Simulation summary

CaSnAs2 (calcium tin arsenide) (space group R-3m), (10-11)-oriented surface | r2SCAN+rVV10 | surface energy 0.54 J/m^2
Ba4WO7 (barium tungsten oxide) (space group P21), (11-1)-oriented surface | r²SCAN | surface energy 0.59 J/m^2
Pd-Hf-Ga compound Pd2HfGa (space group P63/mmc), (20-23)-oriented surface | GGA-PBEsol | surface energy 1.90 J/m^2
Ba3InRu2O9 (space group P63/mmc), (10-11) surface | r²SCAN (remark: may be polar) | surface energy 0.98 J/m^2
(110) nitrate of soda surface (space group Pnma) | r2SCAN+rVV10 | surface energy 0.35 J/m^2
(10-1) Mg11InSe8S4 surface (space group P1) | r²SCAN | surface energy 0.63 J/m^2
Er-Ni-Al compound ErNiAl (space group P-62m), (20-21)-oriented surface, no spin | r²SCAN | surface energy 1.54 J/m^2
(100) Mg9Zn2As4Te5 surface (space group I-4m2) | r2SCAN+rVV10 | surface energy 0.63 J/m^2
(01-1) La8PdTa7O31F surface (space group P1) | r²SCAN | surface energy 1.22 J/m^2
Ni3ZnN (nickel zinc nitride) (space group Pm-3m), (111)-oriented surface, no spin | r²SCAN | surface energy 1.85 J/m^2
Zn5In2Sn5N12 (zinc indium tin nitride) (space group Cm), (110)-oriented surface | r2SCAN+rVV10 | surface energy 1.59 J/m^2
Zn4PtO6 (zinc platinum oxide) (space group Immm), (110)-oriented surface | r²SCAN | surface energy 1.00 J/m^2